Calculated properties

Within DFT-r2SCAN, rhombohedral LaPaO4 (R-3m) is found to have a formation energy of -3.99 eV/atom.
Within DFT-r2SCAN, hexagonal ZrMo3N6 (P63/mcm) is found to have a formation energy of -0.75 eV/atom.